* NbPtGe (space group P-6m2), neutral Pt-on-Ge antisite, 36-atom cell, from the pure elements: DFT-LDA (remark: doubtful: it includes the strain energy of another functional's geometry) formation energy E_f -0.7 eV
* Cs2AgF5 (space group P4/mmm, #123), barium replacing cesium (Ba(Cs)), with 25% barium: r2SCAN meta-GGA (remark: doubtful: the cells may be in different spin or electronic states, so their differences needn't come from the stated change) total spin moment per cell 3 μB, largest on-site spin moment 0.793 μB
* HfNb2Se6, antimony replacing niobium (Sb(Nb)) in a sheet, substitution level 1/6: optB88-vdW electronic DOS in a window of about ±0.4 eV centered on the Fermi energy 0.408 states/eV per atom
* sodium hexafluorobismuthate (NaBiF6) (space group R-3, #148), neutral vacancy on the fluorine sublattice (V(F)), calculated in a cell of 32 atoms: DSH (remark: doubtful) computed widest band gap in the vicinity of the Fermi level 5.080 eV